Simulation summary

Compound; Symmetry; System; Method; Remark; Result
GeₓPb₁₋ₓSe (x = 0.75); Pnma; random solid solution; DFT-HSE06; -; "separation between the VBM and the conduction-band edge close to wave vector (0, 0.38, 0) 1.46 eV; separation between the VBM and the conduction-band edge close to wave vector (0, 0.31, 0.23) 1.56 eV; Eg to the CB edge at the BZ-boundary k-point (0, 0.5, 0) 1.70 eV"
m-hafnium oxide; -; Nb_Hf-Nᵢ; DFT-HSE06; "Nb_Hf–N_i(-3) can rearrange into a lower defect; Nb_Hf–N_i can rearrange into a lower defect; N_i(-3) can rearrange into a lower defect; the host may rearrange around N_i(-3); N_i can rearrange into a lower defect"; pair binding energy (energy released on pairing) for (Nb_Hf–Nᵢ)³⁻ from Nb_Hf⁰ + Nᵢ³⁻ 0.42 eV
copper hydroxyfluoride; P2₁/c; -; r²SCAN+rVV10; -; "exfoliation energy (E_exf) 59.9 meV Å⁻²; energy of exfoliation 125 meV/atom; ionisation energy I of the free-standing layer 5.49 eV; χ (monolayer) 4.20 eV"
Rh₂VSn; I4/mmm; (101) slab, terminated by V over Rh; DFT-r2SCAN; -; work function φ 3.36 eV
L21 Co₂VSn; -; (100) slab, terminated by half a plane of Co over VSn; DFT-r2SCAN; -; out-of-plane displacement of outer cobalt atoms (positive away from the slab centre) -0.36 angstrom
β-Sn; I41/amd; dilute Sb solute; DFT-r2SCAN; it replaces Sn; "E_sol relative to the pure solute element 0.11 eV; solute relaxation volume 1.9 Å³ per solute atom; strongest impurity–vacancy binding energy (vacancy on a neighbouring site) 0.09 eV"
bixbyite indium oxide; -; F_O-v_O; DFT-r2SCAN; -; "lowest energy found relative to the nearest-neighbour configuration for defects 4.13 Å apart in charge state +3 0.21 eV; lowest energy found relative to the nearest-neighbour configuration for defects 4.33 Å apart in charge state +3 0.07 eV; lowest energy found relative to the nearest-neighbour configuration for defects 4.37 Å apart in charge state +3 0.09 eV; lowest energy found relative to the nearest-neighbour configuration for defects 4.5 Å apart in charge state +3 -0.04 eV; lowest energy found relative to the nearest-neighbour configuration for defects 4.54 Å apart in charge state +3 -0.09 eV; lowest energy found relative to the nearest-neighbour configuration for defects 4.64 Å apart in charge state +3 -0.18 eV"
Sc₅AsSe₄; Immm; (001) slab, terminated by half a plane of ScSe over ScSe; DFT-r2SCAN; -; work function φ 2.82 eV
MnTi2O4; I41/a; (001) surface, ending in half a plane of Mn over 2 O, from the bulk band edges; DFT-HSE06; -; CBM depth below vacuum 3.01 eV
B-V2O5; C2/c; -; DFT-r2SCAN; -; shortest V–O distance 1.63 angstrom
ekanite (Ca₂ThSi₈O₂₀); -; Li_Ca defect; r²SCAN with HSE06 band edges; further charges may be stable; "zero-phonon line for electron capture in charge state 0 4.71 eV; relaxation energy for electron capture in charge state 0 1.62 eV; ⟨ħω⟩ (e⁻ capture, initial q = 0) 78 meV; lower bound on the Huang–Rhys factor S for electron capture in charge state 0 20.6; classical energy barrier to non-radiative electron capture by the defect in charge state 0 1.48 eV; emission peak energy for radiative electron capture in charge state 0 3.10 eV"
ThRu₂Si₂; I4/mmm; -; DFT-r2SCAN; -; mean atomic volume 17.3 Å3/atom
Sr₂BN₂I; P2₁/m; (001) slab, terminated by SrNI over B, from the bulk band edges; DFT-r2SCAN; -; CBM depth below vacuum 1.33 eV
Ba₂Si₅N₈; Pmn2₁; N_Si defect, Wyck. 2a, frac. coords. 0 0.95 0.69; r²SCAN with HSE06 band edges; further charges may be stable; "E(+/0) - E_VBM 1.05 eV; E_CBM - E(+/0) 3.07 eV; E(0/-) - E_VBM 3.11 eV; E_CBM - E(0/-) 1.02 eV"
Zn2SnGeP4; I-4; (001) surface, ending in half a plane of ZnSn over 2 P, from the bulk band edges; DFT-r2SCAN; -; ionization energy 4.71 eV
pentaniobium trisilicide; I4/mcm; neutral v_Nb defect, 4c position, (x, y, z) = (0, 0, 0), niobium-rich environment; DFT-r2SCAN; -; defect formation energy 2.96 eV